According to HISS + one-dimensional multiphonon theory with HSE06 coupling, interstitial oxygen (O_{i}) in α-Al2O3 (total magnetic moment 1 μB for q = -1 and 0 μB for q = -2) (remark: one charge is never the lowest (negative U); other routes probably dominate; depends on where the coupling is taken; such values missed their lab check badly, and real capture can be far faster) has a direct MPE electron capture cross section at 300 K (initial charge -1) of 6.1e-24 cm².
According to scalar-relativistic r2SCAN, a pair of neutral Al and Cu atoms in vacuum (energetically lowest electronic state obtained) has a gap from the lowest to the next electron configuration found with the atoms 1.8 Å apart of 0.60 eV and a gap from the lowest to the next electron configuration found with the atoms 2 Å apart of 0.84 eV.
According to HSE06 (relaxed in HSE06), interstitial oxygen in amorphous indium gallium oxide (In:Ga = 1:2) (site that at defect charge 0 hosts a peroxo group, with two O–Ga bonds of 1.91 and 1.94 Å from one O and two of 1.99 and 2.03 Å from the other) (remark: a learned potential made the glass; not checked against measurements, and a related check on crystals missed; one site in one model) has an effective two-electron correlation energy (U_eff) of -0.88 eV.
According to LDA on r2SCAN+rVV10 geometries, the O vacancy paired with Al replacing Hf at a head-to-tail 90° domain wall parallel to (011) in the ferroelectric o-phase (Pca21) of HfO2 (a twin that exchanges b and c, by the operation (a,c,b), charge +1, defect at (0, 0, 0) and (0.25, -0.25, -0.25) of the non-polar parent's cell, 3-fold O site, one defect per 74 Å² of wall) (remark: not checked against measurements; the periodic cell distorts the wall's potential step; uncorrected for its images' field, which can attract the wall) has an absolute difference in defect energy between the two domains of 0.001 eV.
According to ωB97M-V//ωB97X-D3(BJ), the gas-phase electron-impact dissociative ionization ScCl2Br + e⁻ → Br⁺ + ScCl2 + 2e⁻ (remark: not checked against measurements; unsure, as CCSD(T) disagrees) has a thermochemical threshold at 0 K of 16.05 eV.
According to PBE0-D3(BJ) on r2SCAN+rVV10 geometries, one He atom in hydrogenated amorphous SiC with 42 atomic percent hydrogen (simulated as Si40C44H60) (at the bottleneck found in one amorphous cell, encircled by 14 Si and 14 C atoms, centered 1.23 Å from the closest unperturbed network atom, He and H making the closest contact at 1.78 Å) (remark: not checked against measurements; the glass is a bond-switching model) has an overall permeation barrier along the optimal minimum-energy path (MEP) through the glass, referenced to the isolated gas species of 0.55 eV and an activation energy for diffusion, from the most stable site to the top of the easiest path through the glass of 0.57 eV.
At the r2SCAN on r2SCAN+rVV10 geometries level, a C atom (bonded to 2 H and 2 F) of gaseous difluoromethane (CH2F2) (molecule in vacuo) shows a net Bader charge of the carbon atom in the ground state of 1.19 e and a Q_Bader of C (final state, incl. core-hole charge) of 0.23 e.
According to DD-PBE0, O at an interstitial site in amorphous In-Ga-Zn oxide (In:Ga:Zn = 3:2:1 at. ratio) (at a site where it rests at charge 0 as a peroxide ion, with O bonded to Ga at 1.94 Å, Ga at 2.00 Å, and O bonded to Zn at 1.97 Å, Zn at 2.35 Å, Fermi level at the conduction band minimum, against ½O2) (remark: a learned potential made the glass; not checked against measurements, and a related check on crystals missed; a single hole may be bound too weakly; one site in one model) has a formation energy at charge -1 of 0.11 eV.
According to rev-vdW-DF2, atomic Cl adsorbed on Si-terminated CoSi2(111) precovered with 5.4 SiCl per nm² (1.12 nm² cell) has a q_Bader(ads) of -0.64 e, a work-function difference between the surface with and without the adsorbate of -0.04 eV and a highest-frequency harmonic mode of the adsorbate of 255 cm-1.
At the ωB97X-D3(BJ) level, the pre-reaction complex of the gas-phase protolysis ScCl3 + HI → ScCl2I + HCl (2S+1 = 1) shows a H–Cl distance (bond formed in the reaction) of 4.07 angstrom and a hydrogen-chlorine bond order from Mayer analysis for the bond that the reaction forms of 0.00.
According to r²SCAN, the bcc Mo(110) / Zr-terminated CuAl2-type Zr2Si(110) junction (layers bottom-up, 10:3 surface cells, max. strain 1.5%, close-packed directions parallel) (remark: an idealized interface) has an interlayer separation at the Mo/Zr2Si interface, Mo underneath of 0.80 angstrom, a minimum Mo–Si distance across the lower Mo/upper Zr2Si interface of 2.51 angstrom and a minimum Mo–Zr distance across the lower Mo/upper Zr2Si interface of 2.96 angstrom.
According to r²SCAN, an O atom (bonded to 3 Ga; 3.49 Å from the defect) at interstitial H (charge -1; as a hydroxyl; nearest metals Ga at 2.2 Å, Ga at 2.7 Å, Ga at 3.0 Å, Ga at 3.2 Å and Ga at 3.3 Å) in a-Ga2O3 (remark: not checked against measurements; a learned potential made the glass; metals trap two of the electrons, and in HSE06 such forms are almost never as stable as charge +1; includes a lasting rearrangement of the glass; without the cell's charged background, about 0.2 eV higher per unit of positive charge; with the core hole its sign may differ) has an initial-state ΔBE(O 1s) vs. the O mean in the defect-free film of 0.28 eV and an initial-state O 1s core-level shift (CLS) from the same atom's binding energy in the pristine structure of 0.18 eV.
According to r2SCAN + a Boltzmann size-effect model, Ni5Ga3 (space group Cmmm) ((011) top surface, current in that plane and perpendicular to [100], single crystal with fully diffuse surfaces, with the a axis shorter than b) (remark: not checked against measurements; its bulk resistivity comes from a calculation that missed its lab check) has a line resistivity at 295 K (5 nm CD, aspect ratio 1) of 51.4 micro-ohm cm, a line resistivity at 295 K (10 nm CD, aspect ratio 1) of 33.6 micro-ohm cm and a line resistivity at 295 K (20 nm CD, aspect ratio 1) of 24.4 micro-ohm cm.
According to ωB97M-V//ωB97X-D3(BJ), the dissociation of POCl2 into POCl and Cl in the gas phase (remark: not checked against measurements) has a D_0 of 1.56 eV.
According to GGA-PBEsol, a superlattice built from repeated rutile TiO2/HfO2 (100) bilayers (2 and 2 cation planes in turn, stress-free, space group Pc, the ideal rutile cell's axes, single domain at 0 K and fixed strain) (remark: the same calculation in r2SCAN+rVV10 missed its lab check; the cell is polar, so this may be a frozen ferroelectric's response; undoped rutile TiO2 comes out much too soft) has a static relative permittivity εr (lowest principal value) of 32.1, a median eigenvalue of the static permittivity tensor εs of 37.9 and a highest principal value of the static permittivity tensor of 43.6.
At the RPBE level, Ir5 cluster on Cu(100) (most stable structure located, not reacted with the substrate) (remark: the same calculation in r2SCAN+rVV10 missed its lab check; a larger cell may hold a lower, longer shape; rests on an intact structure that is metastable against reacting with the surface) shows a fragmentation energy into adsorbed clusters of 3 and 2 atoms of 1.30 eV.
According to r2SCAN+rVV10 + harmonic transition-state theory on rescaled rev-vdW-DF2 geometries and vibrations, outward F diffusion at the Si-terminated (112) surface of tetragonal MoSi2 (fluorine at 1.2 atoms/nm², resurfacing from the most favorable site at most 2.15 Å deep to the most favorable surface site) (remark: not checked against measurements; a host atom moved far off its site; the saddle leads to a state with a displaced host atom) has a log₁₀ k (T = 200 °C, k in s⁻¹) of 1.8, a log₁₀ k (T = 300 °C, k in s⁻¹) of 3.8 and a log₁₀ k (T = 400 °C, k in s⁻¹) of 5.1.
At the HSE06 ΔSCF on r2SCAN+rVV10 geometries level, a C atom (in C5H5N; bonded to H, N and C, and to Si of the surface) of reacted pyridine (inserted into a surface Si-Si bond) on F-covered Si(100)-p(2×1) with all dimers doubly occupied (one F per dimer Si) (0.85 nm⁻² coverage) (remark: not checked against measurements; other products may be lower) shows a core-level C 1s binding-energy shift (relative to C bonded to H, N and C in gaseous pyridine) of -0.04 eV.
According to r2SCAN+rVV10, Al-substituted polar orthorhombic ZrO2 with Al on 12.5% of cation sites and 3.12% of the O sites vacant to compensate it (σ = 0, single SQS configuration, Zr28Al4O62) (remark: the polar phase is strongly distorted) has an average Bader charge of Al of 2.59 e, an average Bader charge of Zr of 2.68 e and an average Bader charge of O of -1.38 e.
At the LAK on r2SCAN geometries level, an O atom (bonded to 2 Ga and 1 Zn; 3.04 Å from the defect) at an O vacancy (charge 0; the missing O was bonded to 2 In and 1 Ga; nearest metals In at 1.5 Å, Ga at 1.9 Å, Zn at 3.0 Å, In at 3.1 Å and Ga at 3.4 Å) in low-density a-InGaZnO4 model with ρ = 4.75 g·cm⁻³ (remark: such values missed their lab check; a learned potential made the glass; includes a lasting rearrangement of the glass; the sign means little, as η is near 1) shows a ¹⁷O NMR quadrupolar coupling parameter C_Q of -4.99 MHz.
According to r²SCAN, Cr on Hf's site in monoclinic HfO2 (space group P21/c) (net spin 2 μB at charge +2 and 1 μB at charge +1) (remark: the same atoms are lower as another defect; the spin is unsure; one charge would lose its carrier to a band; the host itself traps this carrier about as well; this method missed its lab check) has an E(2+/+) - E_VBM of -0.24 eV and an E_CBM - E(2+/+) of 4.83 eV.
At the r2SCAN+rVV10 level, a freestanding (111)-oriented ZrO2 thin film 5 cation layers thick, cut from the ferroelectric orthorhombic Pca2_1 phase (polar c axis, 46 Å² surface cell with 4 H2O adsorbed per face and 1 H⁺ moved from the P+ face to the P− face) (remark: not checked against measurements) shows a tensile surface stress along the 7.17 Å in-plane lattice vector (compression negative) of 1.11 N/m, a surface stress perpendicular to the 7.17 Å cell edge (tensile positive) of 0.73 N/m and an absolute shear surface stress along the 7.17 Å lattice vector of 0.02 N/m.
At the rev-vdW-DF2 level, the reaction HCHO* → HCO* + H* on Ni-terminated δ-Ni2Si(100) (axes b < a < c) (remark: this method missed its lab check) shows a reaction barrier measured from the adsorbed reactant of 0.28 eV and a saddle-point energy with respect to the gaseous reactant of -0.80 eV.
At the rev-vdW-DF2 level, CH-covered Al/Co-terminated CoAl(110) (A = 0.91 nm²) (remark: not checked against measurements; the program warned about an electronic state) shows a mean energy of formation per adsorbate from CH4(g) and H2(g) at 6.6 per nm² of 1.02 eV, a mean energy of formation per adsorbate from CH4(g) and H2(g) at 8.8 per nm² of 1.20 eV and a mean energy of formation per adsorbate from CH4(g) and H2(g) at 11.0 per nm² of 1.54 eV.